Within DFT-r2SCAN, orthorhombic Al2Ga3P3S3 [Pmm2, No. 25] (remark: signs depend on the cell's orientation) is found to have a piezoelectric strain tensor component d15 of 3.2 pC/N, a piezoelectric strain tensor component d24 of 6.3 pC/N, a piezoelectric strain tensor component d31 of 0.3 pC/N, a piezoelectric strain tensor component d32 of 0.1 pC/N and a piezoelectric strain tensor component d33 of -0.4 pC/N.

Within DFT-r2SCAN, La3Y13O24 [P1] (remark: signs depend on the cell's orientation) is found to have a piezoelectric strain tensor component d31 of 0.1 pC/N, a piezoelectric strain tensor component d32 of -0.1 pC/N, a piezoelectric strain tensor component d33 of -0.6 pC/N, a piezoelectric strain tensor component d34 of 0.2 pC/N, a piezoelectric strain tensor component d35 of 0.1 pC/N and a piezoelectric strain tensor component d36 of -0.3 pC/N.

monoclinic F3O2Ti2 [Cc, No. 9] was studied in r²SCAN+U and HSE06 (remark: signs depend on the cell's orientation), where its piezoelectric strain tensor component d31 equals -2.8 pC/N, its piezoelectric strain tensor component d32 equals 0.3 pC/N, its piezoelectric strain tensor component d33 equals 0.8 pC/N and its piezoelectric strain tensor component d35 equals 11.0 pC/N.

Within r²SCAN+rVV10 and r²SCAN, monoclinic BiHO6Se2 [Cc, No. 9] (remark: signs depend on the cell's orientation) is found to have a piezoelectric strain tensor component d31 of 4.6 pC/N, a piezoelectric strain tensor component d32 of -0.3 pC/N, a piezoelectric strain tensor component d33 of 4.0 pC/N and a piezoelectric strain tensor component d35 of 7.7 pC/N.

Within DFT-r2SCAN, cubic AlIn3P4 [P-43m, No. 215] (remark: signs depend on the cell's orientation) is found to have a piezoelectric strain tensor component d14 of 0.3 pC/N.

Within r²SCAN+rVV10 and r²SCAN, 3R-MoSSe [R3m, No. 160] (remark: signs depend on the cell's orientation) is found to have a piezoelectric strain tensor component d15 of 4.7 pC/N, a piezoelectric strain tensor component d22 of -3.4 pC/N, a piezoelectric strain tensor component d31 of -0.3 pC/N and a piezoelectric strain tensor component d33 of 8.3 pC/N.

cubic Bi4Cu3La3 [I-43d, No. 220] was studied in r²SCAN+rVV10 and r²SCAN (remark: signs depend on the cell's orientation), where its piezoelectric strain tensor component d14 equals -7.3 pC/N.

Within r²SCAN+U and HSE06, rhombohedral Ca2CoO6W [R3, No. 146] (remark: signs depend on the cell's orientation) is found to have a piezoelectric strain tensor component d11 of -0.1 pC/N, a piezoelectric strain tensor component d14 of -0.5 pC/N, a piezoelectric strain tensor component d15 of 7.2 pC/N, a piezoelectric strain tensor component d22 of 0.6 pC/N, a piezoelectric strain tensor component d31 of -7.7 pC/N and a piezoelectric strain tensor component d33 of 40.0 pC/N.

ErPdSb [F-43m] was studied in DFT-r2SCAN (remark: signs depend on the cell's orientation), where its piezoelectric strain tensor component d14 equals 6.0 pC/N.

Within DFT-r2SCAN, RuGe4P4 [P1] (remark: signs depend on the cell's orientation) is found to have a piezoelectric strain tensor component d21 of -0.3 pC/N, a piezoelectric strain tensor component d22 of 0.9 pC/N, a piezoelectric strain tensor component d23 of 0.2 pC/N, a piezoelectric strain tensor component d24 of 0.0 pC/N, a piezoelectric strain tensor component d25 of 0.5 pC/N and a piezoelectric strain tensor component d26 of 0.9 pC/N.

Within r²SCAN+U and PBEsol+U, cubic S8SnV4 [F-43m, No. 216] (remark: signs depend on the cell's orientation) is found to have a piezoelectric strain tensor component d34 of -1.0 pC/N and a piezoelectric strain tensor component d36 of 1.9 pC/N.

orthorhombic GeLi2O3 [Cmc21, No. 36] was studied in DFT-r2SCAN (remark: signs depend on the cell's orientation), where its piezoelectric strain tensor component d15 equals -3.4 pC/N, its piezoelectric strain tensor component d24 equals -4.0 pC/N, its piezoelectric strain tensor component d31 equals -4.1 pC/N, its piezoelectric strain tensor component d32 equals -5.7 pC/N and its piezoelectric strain tensor component d33 equals 11.1 pC/N.